Q: What does DFT-PBEsol give for Hf4N3 (R3m)?
A: The calculated density is 13.80 g/cc, the E_compound − E_competing phases is 43 meV/atom and the density of states at the Fermi energy is 0.57 per eV per atom.

Task: estimate the r2SCAN+U result for V4Si4O13 (P-1).
Answer: heat of formation -2.73 eV atom⁻¹